Simulation summary

[DFT (r2SCAN)] indium aluminum oxide (In6Al2O) (space group Fm-3m): lowest zone-center optical phonon frequency (negative if imaginary) = -43.77 1/cm
[DFT (LDA)] AgZr2Al intermetallic (space group P4/mmm): lowest zone-center optical phonon frequency (negative if imaginary) = 116.9 1/cm
[hybrid DFT (HSE06)] Ta2AgAl intermetallic (space group I4/mmm): density of states within about 0.2 eV of the Fermi energy = 0.401 states/eV per atom
[WC] MgBiO3 (space group R-3): effective mass of electrons = 0.67 m_e